formula & system & functional & principal ¹⁴N hyperfine value (smallest in size) [MHz] & principal ¹⁴N hyperfine value (middle in size) [MHz] & principal ¹⁴N hyperfine value (largest in size) [MHz] & core-polarization part of the isotropic ¹⁴N hyperfine coupling [MHz] \\
\hline
β-N$_{4}$Si$_{3}$ & vacancy-O pair (V$_\text{Si}$–O$_\text{i}$), charge -3, spin 1/2, about Cs symmetry, nucleus: N with 2 Si at 1.61 to 1.62 Å, 3.65 Å from the atom with the most spin & HSE06 hybrid DFT & 4.81 & 4.83 & 7.51 & -0.71 \\